HSE06 hybrid DFT predicts that Ag1 Co1 F6 in P-1 has a calculated least direct gap of 1.92 eV.